Simulation summary

[rev-vdW-DF2] β-Si3N4(0001) with 6.0 NH2 and 6.0 NH per nm², band of the rock of CH3 bonded to C (mixed with the rock of CH2 bonded to C and N; the 3rd highest in wavenumber of 3 such; 2 modes per cell) at the reacting site after the step N-H* + Hf(NEtMe)4 → N-Hf(NEtMe)3* + HNEtMe, 1.5 nm² cell (remark: not checked against measurements; the product may have lower forms): infrared intensity (per cell, field normal to the surface) = 12 km/mol